DFT results

formula, symmetry, system, functional, remark, result, measured
ordered Cd₀.₄Hg₀.₆Te, Imm2, "(100) surface plane, 9.2 Å film", HSE, -, surface energy 0.16 J/m2, -
PtSr₂NSb, P4/mmm, "Y_Sr center, 1 in 12", r²SCAN, -, a 5.648 angstrom; c lattice constant 3.785 angstrom; average bond length at the dopant site (2 nearest neighbors) 2.575 angstrom; volume change per atom -1.905 %, -
ordered HgSe₀.₂₅Te₀.₅S₀.₂₅, P1, -, GGA-PBEsol, -, a 4.432 angstrom; unit-cell edge length b 7.647 angstrom; c lattice constant 8.506 angstrom; ρ 7.875 g cm⁻³; mean NN distance 2.655 angstrom; mean Hg–neighbor distance (4 nearest neighbors) 2.719 angstrom, -
1T-SiTe2, P-3m1, "Re substituting for Si, 11.1% Re", HSE, -, average DOS within approximately ±0.4 eV of the Fermi level 0.349 states/eV per atom, -
BaSi, Pnma, -, HSE, -, average DOS within approximately ±0.4 eV of the Fermi level 0.229 states/eV per atom, -
SnY₈Sb₃Te₄, R-3m, "Lu_Y center (next to 2 Sb, 1 Sn and 3 Te), 6.25% Lu", r²SCAN, -, average DOS within approximately ±0.4 eV of the Fermi level 0.329 states/eV per atom, -
Y3Co2Sn3, C2/m, -, GGA-PBEsol, -, average DOS within approximately ±0.2 eV of the Fermi level 0.654 states/eV per atom; G_Hill 36.79 GPa; Young's modulus E in the Hill approximation 95.99 GPa; Poisson's ratio νH in the Hill approximation 0.304; isotropic aggregate VP 4.283 km/s; polycrystalline shear wave velocity 2.271 km/s, -
V₂S₃, R-3c, "(10-11) surface plane, 9.3 Å film", r²SCAN, -, electron work function 5.36 eV, -
RhIr₂RuLa₆, R3, "V_Ir× center (next to 6 La and 1 Rh), 30-atom cell, from the pure elements", GGA-PBEsol, -, formation energy 1.10 eV, -
Ca3N2, C2/m, "C substituting for N (site 2 of 3), 1 in 12", r²SCAN, doubtful: two programs disagree under PBEsol, largest local spin magnetic moment μ_spin 0.655 μ_B, -
AlV₂N, R-3m, "neutral vanadium-on-Al antisite, 28-atom cell, from the pure elements", MACE-MPA-0 (machine-learned potential), -, formation energy 0.05 eV, -
OsLaGe₃, I4mm, -, r²SCAN, -, average DOS within approximately ±0.4 eV of the Fermi level 0.356 states/eV per atom, -
majindeite (Mo₃Mg₂O₈), -, "Te_Mo center, 1 in 6", AM05+U, doubtful: a label or description may not fit the structure that was computed, theoretical maximum bandgap in the neighbourhood of the Fermi energy 0.301 eV; theoretical HOMO-LUMO gap 0.000 eV, -
Mn2Hg5, P4/mbm, "(100) surface, 4.9 Å film", PBEsol+DMFT, -, largest local d moment surviving at long times in the paramagnet 3.841 μ_B; largest instantaneous d-shell magnetic moment 3.889 μ_B, -
Al₃Co₂Fe, P4/mmm, "(101) surface plane, 8.0 Å film", PET-OMat-S (machine-learned potential), -, surface energy 2.45 J/m2, -
Fe₃Ge, Fm-3m, "Be_Fe center (next to 4 Fe and 4 Ge), 1 in 24", GGA-PBEsol, -, average DOS within approximately ±0.4 eV of the Fermi level 0.887 states/eV per atom; degree of spin polarisation around EF 7.85 %; total magnetization of the cell 37.09 μ_B; largest local spin magnetic moment μ_spin 2.554 μ_B, -
cubic NaO₃Cl, -, "Mg_Na center, 1 in 8", AM05, -, total magnetization of the cell 0.996 μ_B; largest local spin magnetic moment μ_spin 0.102 μ_B, -
Al₁₂Cu₃Ag, Fmmm, -, MS1, -, average DOS within approximately ±0.4 eV of the Fermi level 0.282 states/eV per atom, -
Mn4Al3GaGe4, I4mm, -, r²SCAN, -, net magnetic moment μ 0.79 Bohr magnetons per atom, -
SnTiHfSe₂S₄, Cm, -, r2SCAN+D3(BJ), -, directionally averaged hole effective mass (harmonic mean) 0.492 m₀; mixing energy relative to HfTiSnS₆ and HfTiSnSe₆ in the Cm structure -16.20 meV/atom, -
ordered Mg₀.₅Cd₀.₅S₀.₇₅Te₀.₂₅, P3m1, "P_Te center, 1 in 4", GGA-PBEsol, -, substitution energy E_sub 0.86 eV, -
gamma-Li₃PS₄, -, "I_S center (site 2 of 3), 1 in 16", r2SCAN+D3(BJ)-ATM, -, substitution energy E_sub 1.28 eV, -
SnMn₂Sr₂O₈, C2/m, "(110) surface plane, 5.2 Å film", GGA-PBEsol, -, net magnetic moment μ 0.46 Bohr magnetons per atom, -
ZrCu₂F₈, I422, "(101) surface plane, 9.4 Å film", GGA-PBEsol, -, largest local spin magnetic moment μ_spin 0.715 μ_B, -
ordered Hf₁.₅Zr₀.₅N, P-3m1, -, LDA, -, average DOS within approximately ±0.4 eV of the Fermi level 0.691 states/eV per atom, -
Ir₂USi₂, P4/nmm, -, r²SCAN, not the ground state, theoretical band gap 0.00 eV, "band gap 0 eV (CaBe2Ge2 type, a metal, no gap)"
Sn₃GaCuO₈, Cm, -, GGA-PBEsol, -, average DOS within approximately ±0.4 eV of the Fermi level 0.381 states/eV per atom, -
CrInCs₂I₃Cl₃, Fmm2, -, TPSS, -, net magnetic moment μ 0.30 Bohr magnetons per atom, -
Ba₂SH₂, P-3m1, -, WC, -, directionally averaged hole effective mass (harmonic mean) 0.664 m₀, -
Nb₆TaC₃N₄, Cm, "V_Nb× center (site 4 of 6), 42-atom cell, from the pure elements", r2SCAN+SOC, doubtful: it includes the strain energy of another functional's geometry, formation energy 4.21 eV, -
Ag2Al2STe3, C2, -, MS0, -, theoretical maximum bandgap in the neighbourhood of the Fermi energy 1.661 eV; theoretical HOMO-LUMO gap 1.661 eV, -
Ni₆PtCo₂Cu₅, Cm, -, GGA-PBEsol, doubtful: the cell and its end members may not have kept one structure, mixing energy relative to Cu₅Co₃Ni₆ and Cu₅Pt₃Ni₆ in the Cm structure 12.83 meV/atom, -